At the r2SCAN level, Cu2Pd2LaCa [P-3m1] shows an unscreened plasma energy of the conduction electrons of 4.15 eV, a minimum unscreened plasma energy over polarizations of 3.50 eV, a lowest plasmon energy ħω_pl of 8.92 eV, a solar-weighted absorptance of an optically thick sample of 45 %, a T_lum (film thickness 10 nm) of 27 % and a width of the hyperbolic region of 0.00 eV.

According to r2SCAN+rVV10, Cu3I2Cl [Imm2] has an energy offset between the first and second valence bands of 0.01 eV.

At the r2SCAN+U level, Cs2CoF6 [Fm-3m] shows a net magnetic moment μ of 0.11 μB/atom.

According to r2SCAN+rVV10, Ba2AlBiSb [Pmmn] has a mean Bader basin volume V_Bader of Ba of 30.9 Å^3, a mean Bader basin volume V_Bader of Al of 20.7 Å^3, a mean Bader basin volume V_Bader of Bi of 51.0 Å^3 and a mean Bader basin volume V_Bader of Sb of 56.1 Å^3.